Relaxed structures from a DFT study of Cr on Ga's site in Ga2O3 (C2/m); on the Ga site with 4 O at 1.84 to 1.87 Å

They can include metastable forms, forms that only their symmetry keeps from distorting, and reference structures, such as a clean host or a free molecule. Many lattices were held, and may come from another functional. Learned potentials proposed many of the starting structures, and made any amorphous part.

A supercell with the defect (1 Cr, 67 Ga and 102 O atoms, charge +3), relaxed in r2SCAN:
170
Lattice="-3.3507 -4.5598 -11.2842 -1.3888 -12.1593 5.641 -10.8679 6.0797 -5.6454" pbc="T T T"
Ga -13.502 1.53 -15.277
O -13.027 -4.571 -13.473
O -13.02 -1.506 -13.508
O -12.996 1.553 -13.504
Ga -10.147 -3.036 -12.99
Ga -10.164 -0.006 -12.965
O -9.171 -1.518 -12.666
O -9.188 -4.564 -12.632
Ga -13.388 -3.018 -12.367
Ga -13.358 0.015 -12.353
Ga -13.425 -6.079 -12.327
O -11.493 -3.024 -11.681
O -11.492 -6.091 -11.582
O -5.384 -4.555 -11.646
O -11.493 0.01 -11.646
O -13.547 -7.58 -10.911
O -7.44 -6.077 -10.928
O -13.533 -4.595 -10.896
O -7.454 -3.054 -10.93
O -13.538 -1.529 -10.94
Ga -11.648 -7.708 -10.401
Ga -11.645 -4.474 -10.383
Ga -11.678 -10.685 -10.277
Ga -11.672 -1.498 -10.255
Ga -5.544 -6.072 -10.232
Ga -5.561 -3.041 -10.238
Ga -11.672 1.49 -10.225
O -9.822 -7.585 -9.861
O -3.634 -6.066 -9.92
O -9.817 -4.584 -9.858
O -9.778 -1.53 -9.912
O -9.771 1.519 -9.922
Ga -8.789 -9.116 -9.636
Ga -8.766 -6.085 -9.641
Ga -8.787 -3.051 -9.631
Ga -8.778 -0.007 -9.621
O -12.037 -12.167 -9.094
O -12.041 -9.109 -9.131
O -5.913 -7.579 -9.056
O -5.911 -4.555 -9.071
O -12.038 -3.067 -9.112
O -5.946 -1.527 -9.085
O -12.041 -0.015 -9.07
O -12.052 2.994 -9.045
O -12.103 -6.081 -8.881
O -8.324 -12.137 -7.849
O -8.379 -9.076 -7.845
O -8.349 -6.08 -7.845
O -8.383 -3.084 -7.836
O -8.326 -0.029 -7.842
Ga -11.67 -9.183 -7.359
Ga -5.446 -13.655 -7.263
Ga -5.445 -10.622 -7.292
Ga -5.362 -7.587 -7.308
Cr -11.563 -6.082 -7.331
Ga -5.371 -4.554 -7.319
Ga -11.683 -2.987 -7.339
Ga -5.487 -1.533 -7.315
Ga -11.571 -0.004 -7.293
Ga -11.564 3.023 -7.265
O -10.689 -7.482 -7.093
O -10.689 -4.683 -7.084
O -10.575 4.558 -7.06
O -4.451 -12.141 -6.987
O -10.591 -10.611 -7.028
O -4.414 -9.126 -6.998
O -4.383 -6.065 -7.017
O -4.426 -3.011 -7.012
O -10.605 -1.557 -7.008
O -10.571 1.504 -7.001
Ga -8.661 -13.67 -6.697
Ga -8.674 -10.625 -6.688
Ga -8.515 -7.589 -6.665
Ga -8.518 -4.573 -6.657
Ga -2.534 -3.029 -6.688
Ga -8.692 -1.536 -6.677
Ga -8.67 1.507 -6.696
O -12.793 -6.08 -6.228
O -6.792 -13.67 -5.986
O -6.789 -10.608 -6
O -12.9 -9.079 -5.994
O -6.703 -7.58 -5.996
O -6.703 -4.573 -5.999
O -6.8 -1.555 -5.995
O -6.799 1.512 -6.005
O -8.844 -12.14 -5.296
O -8.836 -9.062 -5.317
O -8.821 -6.079 -5.32
O -2.671 -4.537 -5.292
O -8.838 -3.097 -5.3
O -2.652 -1.459 -5.28
O -8.844 -0.029 -5.284
O -8.835 3.043 -5.309
Ga -6.964 -12.157 -4.595
Ga -6.914 -9.122 -4.591
Ga -6.875 -6.086 -4.577
Ga -6.911 -3.036 -4.59
Ga -6.955 -0.011 -4.606
Ga -6.947 3.028 -4.615
Ga -13.087 -7.683 -4.503
O -11.166 -7.602 -4.377
O -11.167 -4.557 -4.358
O -5.034 -15.195 -4.284
O -5.05 -12.155 -4.264
O -5.012 -9.114 -4.263
O -4.982 -6.082 -4.258
O -5.002 -3.036 -4.269
O -11.17 -1.519 -4.257
O -5.041 -0.006 -4.28
O -11.163 1.525 -4.25
Ga -4.053 -13.676 -3.983
Ga -4.042 -10.642 -3.979
Ga -10.161 -9.121 -3.997
Ga -3.992 -7.606 -3.971
Ga -10.174 -6.083 -4.013
Ga -3.998 -4.554 -3.974
Ga -10.166 -3.036 -3.984
Ga -4.029 -1.508 -3.976
Ga -10.167 0.003 -3.967
Ga -10.158 3.048 -3.997
O -7.328 -10.628 -3.454
O -7.276 -4.565 -3.459
O -7.305 1.512 -3.458
O -7.284 -7.598 -3.45
O -7.304 -1.533 -3.432
O -3.578 -13.654 -2.201
O -3.583 -10.657 -2.192
O -9.703 -9.128 -2.227
O -3.513 -7.624 -2.193
O -9.715 -6.095 -2.246
O -3.555 -4.56 -2.193
O -9.706 -3.042 -2.202
O -3.547 -1.515 -2.205
O -3.557 1.52 -2.214
Ga -6.877 -10.626 -1.68
Ga -6.819 -7.607 -1.672
Ga -6.78 -4.578 -1.697
Ga -6.814 -1.526 -1.667
O -5.906 -12.159 -1.376
O -5.836 -9.136 -1.376
O -5.808 -6.099 -1.381
O -11.968 -4.55 -1.409
O -5.832 -3.044 -1.342
Ga -4.052 -12.158 -1.071
Ga -10.056 -7.615 -1.068
Ga -10.066 -4.588 -1.091
Ga -3.943 -9.123 -1.037
Ga -3.907 -6.086 -1.046
Ga -3.91 -3.04 -1.044
Ga -3.917 0.004 -1.048
O -8.166 -7.606 -0.38
O -8.154 -4.592 -0.419
O -2.045 -9.158 -0.332
O -2.035 -6.079 -0.338
O -2.035 -3.035 -0.332
O -10.214 -6.071 0.325
O -4.052 -10.693 0.363
O -4.085 -7.614 0.359
O -4.096 -4.548 0.365
Ga -2.226 -10.544 1.147
Ga -2.211 -7.549 1.074
Ga -2.206 -4.537 1.066
O -6.42 -9.125 1.352
O -6.43 -6.076 1.358
Ga -5.437 -10.645 1.657
Ga -5.433 -7.599 1.659
O -2.488 -12.154 2.152
O -2.583 -9.063 2.246
O -2.579 -6.048 2.225
Ga -2.092 -12.159 3.977
